According to DFT-r2SCAN, Hf8Co3Pd in C222 has a Vzz(Pd) of -5.48 ×10²¹ V/m², an EFG asymmetry (Pd) of 0.48, a Pd NQCC (absolute value) of 87.5 MHz and a highest-frequency Pd NQR line of 25.2 MHz.
At the DFT-r2SCAN level, YAg3Zn2 in P63/mmc shows a single-crystal elastic constant C11 of 137 GPa, a single-crystal elastic constant C12 of 85.4 GPa, a single-crystal elastic constant C13 of 58.3 GPa, a single-crystal elastic constant C33 of 94.8 GPa and a single-crystal elastic constant C44 of 23.5 GPa.